B3LYP-D4/C-PCM gives the transition state in the aqueous cleavage of the Ge-H bond of Ge(SiH3)2(OH)-H (a cluster model of SiGe) by water (3 further explicit waters, in pure water, direct path with no adduct; at this point: Ge-O forms, Ge-H breaks and 2 H transfers) a Ge–H distance to the leaving group of 2.192 Å, an imaginary-mode frequency ν_i (magnitude) of 1355 cm^-1, a bond-forming Ge–O distance of 1.923 Å and an angle between the forming bond and the leaving-group bond of 82 degrees.
ωB97X-D3(BJ) predicts that gaseous GeH3(NCO)⁺ (doublet, cation of: (isocyanato)germane) has a Ge–H distance (center to ligand) of 1.518 Å, a Ge–N interatomic distance of 1.982 Å, a smallest angle between two Ge–H bonds at the same Ge atom of 117 degrees, a widest H–Ge–H angle of 119 degrees, a min ∠H-Ge-N of 96 degrees and a largest ∠H–Ge–N of 101 degrees.
ωB97X-D3(BJ) predicts that gaseous GeH(NH2)2⁻ (singlet, anion of: diamidohydridogermanium) has a Ge–H distance (center to ligand) of 1.614 Å, a Ge–N distance (center to ligand) of 1.959 Å, a H-Ge-N bond angle of 93 degrees and a ∠N–Ge–N of 103 degrees.
B3LYP-D4/C-PCM gives the second intermediate in the aqueous cleavage of the Ge-H bond of Ge(SiH3)(OH)2-H (a cluster model of SiGe) by OH⁻ (3 further explicit waters, etchant at 1 mol/L, associative path; at this point: with the bond broken and a new group on the center) a Ge–H distance to the leaving group of 3.654 Å.
B3LYP-D4/C-PCM predicts that the second transition state in the aqueous cleavage of the Ge-H bond of GeH(SiH3)(OH)-H (a cluster model of SiGe) by HF2⁻ (3 further explicit waters, etchant at 1 mol/L, associative path; at this point: Ge-H breaks and H transfer) has a Ge–H distance to the leaving group of 1.949 Å and an imaginary-mode frequency ν_i (magnitude) of 534 cm^-1.
B3LYP-D4/C-PCM predicts that the second transition state in the aqueous cleavage of the Ge-H bond of Ge(GeH3)2(OH)-H (a cluster model of germanium) by HF2⁻ (3 further explicit waters, etchant at 1 mol/L, associative path; at this point: Ge-H breaks and H transfer) has a Ge–H distance to the leaving group of 1.934 Å and an imaginary-mode frequency ν_i (magnitude) of 429 cm^-1.
ωB97X-D3(BJ) predicts that gaseous GeH2(OMe2) (name: (dimethyl ether)dihydridogermanium) has a Ge–H distance (center to ligand) of 1.598 Å, a Ge–O interatomic distance of 2.161 Å, a ∠H–Ge–H of 92 degrees and a H-Ge-O bond angle of 87 degrees.
B3LYP-D4/C-PCM gives the first transition state in the aqueous oxidation of the Ge-H bond of Ge(GeH3)(OH)2-H (a cluster model of germanium) by HO2⁻ (3 further explicit waters, etchant at 1 mol/L, multistep oxidation; at this point: Ge-O forms and H transfer) a Ge–H distance to the leaving group of 1.539 Å, an imaginary-mode frequency ν_i (magnitude) of 763 cm^-1, a bond-forming Ge–O distance of 2.718 Å and an angle between the forming bond and the leaving-group bond of 76 degrees.
B3LYP-D4/C-PCM predicts that the first intermediate in the aqueous oxidation of the Ge-H bond of GeF3-H by HO2⁻ (3 further explicit waters, etchant at 1 mol/L, multistep oxidation; at this point: adduct) has a Ge–H distance to the leaving group of 1.519 Å, a new-bond length d(Ge–O) of 2.018 Å and an entering group–reaction centre–leaving group bond angle of 88 degrees.
B3LYP-D4/C-PCM gives the intermediate in the aqueous cleavage of the Ge-H bond of Ge(SiH3)F2-H (a cluster model of SiGe) by F⁻ (3 further explicit waters, etchant at 1 mol/L, associative path; at this point: adduct) a Ge–H distance to the leaving group of 1.531 Å.
B3LYP-D4/C-PCM predicts that the second transition state in the aqueous oxidation of the Ge-H bond of Ge(OH)3-H by peracetic acid (3 further explicit waters, etchant at 1 mol/L, multistep oxidation; at this point: H-O forms, Ge-H breaks and O-O breaks) has a Ge–H distance to the leaving group of 1.640 Å and an imaginary-mode frequency ν_i (magnitude) of 843 cm^-1.
B3LYP-D4/C-PCM gives the second transition state in the aqueous cleavage of the Ge-H bond of Ge(SiH3)2(OH)-H (a cluster model of SiGe) by F⁻ (3 further explicit waters, etchant at 1 mol/L, associative path; at this point: Ge-H breaks and 2 H transfers) a Ge–H distance to the leaving group of 2.172 Å and an imaginary-mode frequency ν_i (magnitude) of 771 cm^-1.
B3LYP-D4/C-PCM gives the second intermediate in the aqueous cleavage of the Ge-H bond of GeH(GeH3)2-H (a cluster model of germanium) by water (helped by ethylenediamine) (3 further explicit waters, etchant at 1 mol/L, associative path; at this point: with the bond broken and a new group on the center) a Ge–H distance to the leaving group of 5.798 Å, a new-bond length d(Ge–O) of 1.835 Å and an entering group–reaction centre–leaving group bond angle of 46 degrees.
B3LYP-D4/C-PCM predicts that the intermediate in the aqueous cleavage of the Ge-H bond of Ge(SiH3)(OH)2-H (a cluster model of SiGe) by HF2⁻ (3 further explicit waters, etchant at 1 mol/L, associative path; at this point: adduct) has a Ge–H distance to the leaving group of 1.531 Å, a new-bond length d(Ge–F) of 2.152 Å and an entering group–reaction centre–leaving group bond angle of 85 degrees.
B3LYP-D4/C-PCM predicts that the third transition state in the aqueous cleavage of the Ge-H bond of Ge(SiH3)(OH)2-H (a cluster model of SiGe) by OH⁻ (3 further explicit waters, etchant at 1 mol/L, associative path; at this point: H transfer) has a Ge–H distance to the leaving group of 3.571 Å and an imaginary-mode frequency ν_i (magnitude) of 1356 cm^-1.
B3LYP-D4/C-PCM gives the transition state in the aqueous cleavage of the Ge-H bond of GeH(GeH3)2-H (a cluster model of germanium) by F⁻ with NH4⁺ (3 further explicit waters, etchant at 1 mol/L, its parts already together, direct path with no adduct; at this point: Ge-F forms, Ge-H breaks and H transfer) a Ge–H distance to the leaving group of 2.079 Å, an imaginary-mode frequency ν_i (magnitude) of 1054 cm^-1, a bond-forming Ge–F distance of 1.906 Å and an angle between the forming bond and the leaving-group bond of 177 degrees.
ωB97X-D3(BJ) predicts that gaseous GeH2(GeH3)⁺ (singlet, cation of: (germyl)dihydridogermanium) has a Ge–H distance (center to ligand) of 1.528 Å, a Ge–Ge distance of 2.442 Å, a smallest Ge-Ge-H angle (at the central atom) of 124 degrees, a largest Ge-Ge-H angle (at the central atom) of 125 degrees and a H-Ge-H angle (at the central atom) of 111 degrees.
B3LYP-D4/C-PCM gives the transition state in the aqueous cleavage of the Ge-H bond of GeH(GeH3)2-H (a cluster model of germanium) by water (helped by H3PO4) (3 further explicit waters, etchant at 1 mol/L, direct path with no adduct; at this point: Ge-O forms, Ge-H breaks and 3 H transfers) a Ge–H distance to the leaving group of 1.806 Å, an imaginary-mode frequency ν_i (magnitude) of 742 cm^-1, a bond-forming Ge–O distance of 2.344 Å and an angle between the forming bond and the leaving-group bond of 174 degrees.
ωB97X-D3(BJ) gives gaseous GeH(NH2)⁺ (doublet, cation of: amidohydridogermanium) a Ge–H distance (center to ligand) of 1.552 Å, a Ge–N interatomic distance of 1.740 Å and a H-Ge-N bond angle of 117 degrees.
ωB97X-D3(BJ) predicts that gaseous GeHBr2⁺ (singlet, cation of: dibromogermyl radical) has a Ge–H interatomic distance of 1.518 Å, a Ge–Br distance (center to ligand) of 2.183 Å, a ∠Br–Ge–Br of 119 degrees and a Br-Ge-H bond angle of 120 degrees.
B3LYP-D4/C-PCM gives the intermediate in the aqueous oxidation of the Ge-H bond of Ge(GeH3)2F-H (a cluster model of germanium) by peracetic acid (3 further explicit waters, etchant at 1 mol/L, multistep oxidation; at this point: adduct) a Ge–H distance to the leaving group of 1.537 Å, a new-bond length d(Ge–O) of 2.525 Å and an entering group–reaction centre–leaving group bond angle of 82 degrees.
B3LYP-D4/C-PCM gives the GeH(SiH3)(OH)–H molecule in an aqueous medium (prior to attack on the bond marked by the dash) a Ge–H distance to the leaving group of 1.544 Å.
B3LYP-D4/C-PCM predicts that the Ge(GeH3)2(SiH3)–H molecule in an aqueous medium (prior to attack on the bond marked by the dash) has a Ge–H distance to the leaving group of 1.548 Å.
ωB97X-D3(BJ) predicts that gaseous GeH2(SiH3) (name: dihydrido(silyl)germanium) has a Ge–H distance (center to ligand) of 1.538 Å, a Ge–Si interatomic distance of 2.356 Å, a ∠H–Ge–H of 109 degrees and a H-Ge-Si bond angle of 114 degrees.
B3LYP-D4/C-PCM gives the second intermediate in the aqueous cleavage of the Ge-H bond of GeH(GeH3)(OH)-H (a cluster model of germanium) by OH⁻ (3 further explicit waters, etchant at 1 mol/L, associative path; at this point: with the bond broken and a new group on the center) a Ge–H distance to the leaving group of 3.526 Å.
ωB97X-D3(BJ) gives gaseous GeH2(iBu)⁺ (singlet, cation of: dihydrido(isobutyl)germanium) a Ge–H distance (center to ligand) of 1.524 Å, a Ge–C distance (center to ligand) of 1.914 Å, a min ∠C-Ge-H of 120 degrees, a largest ∠C–Ge–H of 124 degrees and a ∠H–Ge–H of 116 degrees.
B3LYP-D4/C-PCM predicts that the transition state in the aqueous cleavage of the Ge-H bond of GeH(GeH3)F-H (a cluster model of germanium) by HF2⁻ (3 further explicit waters, etchant at 1 mol/L, direct path with no adduct; at this point: Ge-F forms, Ge-O forms, Ge-H breaks and 2 H transfers) has a Ge–H distance to the leaving group of 1.950 Å, an imaginary-mode frequency ν_i (magnitude) of 647 cm^-1, a bond-forming Ge–F distance of 1.935 Å and an angle between the forming bond and the leaving-group bond of 173 degrees.
B3LYP-D4/C-PCM gives the transition state in the aqueous cleavage of the Ge-H bond of GeH(SiH3)(OH)-H (a cluster model of SiGe) by water (3 further explicit waters, in pure water, direct path with no adduct; at this point: Ge-O forms, Ge-H breaks and 3 H transfers) a Ge–H distance to the leaving group of 1.807 Å, an imaginary-mode frequency ν_i (magnitude) of 740 cm^-1, a bond-forming Ge–O distance of 1.866 Å and an angle between the forming bond and the leaving-group bond of 84 degrees.
ωB97X-D3(BJ) predicts that gaseous GeH2(vinyl)⁻ (singlet, anion of: dihydrido(vinyl)germanium) has a Ge–H distance (center to ligand) of 1.604 Å, a Ge–C distance (center to ligand) of 2.011 Å, a min ∠C-Ge-H of 95 degrees, a largest ∠C–Ge–H of 96 degrees and a ∠H–Ge–H of 95 degrees.
ωB97X-D3(BJ) predicts that gaseous GeH⁻ (triplet, anion of: germylidyne radical) has a Ge–H interatomic distance of 1.623 Å.
ωB97X-D3(BJ) gives gaseous GeHF3 (name: trifluorogermane) a Ge–H interatomic distance of 1.513 Å, a Ge–F distance (center to ligand) of 1.711 Å, a ∠F–Ge–F of 106 degrees and a F-Ge-H bond angle of 112 degrees.
B3LYP-D4/C-PCM gives the second intermediate in the aqueous cleavage of the Ge-H bond of GeH3-H by OH⁻ (3 further explicit waters, etchant at 1 mol/L, associative path; at this point: with the bond broken and a new group on the center) a Ge–H distance to the leaving group of 3.570 Å, a new-bond length d(Ge–O) of 1.817 Å and an entering group–reaction centre–leaving group bond angle of 40 degrees.